Computed values

crystal; space group; case; functional; result
YBiO2Se; Cmcm; +1.2% biaxial strain in the (100) plane; HSE06; "longest distance from O to its first shell of neighbours 2.275 Å; strain normal to the (100) plane -0.617 %"
SrHfO3; No. 63; under uniaxial strain of -2% in the [100] direction; HSE06; "longest distance from O to its first shell of neighbours 2.069 Å; mean transverse strain 0.395 %"
CO2-III; No. 64; external pressure of 8 GPa; HSE06+D3; "longest distance from O to its first shell of neighbours 1.158 Å; change in volume -29.80 %"
C2N4O4Te3; No. 15; under uniaxial strain of -1.2% in the [010] direction; HSE06+D3; "longest distance from O to its first shell of neighbours 1.242 Å; mean transverse strain 0.168 %"
orthorhombic SrRuO3; -; -; r2SCAN; longest distance from O to its first shell of neighbours 1.989 Å
HfTa2VO8; No. 21; external pressure of 12 GPa; r2SCAN; "longest distance from O to its first shell of neighbours 2.122 Å; change in volume -7.070 %"
CH7N7O4; No. 7; (001) in-plane biaxial strain of -3%; r2SCAN+D3(BJ); longest distance from O to its first shell of neighbours 1.247 Å
ScNbO4; No. 65; under uniaxial strain of +1.6% in the [100] direction; PBEsol; "longest distance from O to its first shell of neighbours 2.139 Å; mean transverse strain -0.220 %"
ScBiO4; No. 65; external pressure of 4 GPa; HSE06; "longest distance from O to its first shell of neighbours 2.110 Å; change in volume -2.234 %"
wadsleyite (Mg2SiO4); Imma; at 20 GPa; r2SCAN; "longest distance from O to its first shell of neighbours 1.977 Å; change in volume -8.913 %"
Sn2SeSO10; No. 5; external pressure of 3 GPa; HSE06; "longest distance from O to its first shell of neighbours 1.915 Å; change in volume -4.510 %"
La3NbO7; Cmcm; -; HSE06; longest distance from O to its first shell of neighbours 2.430 Å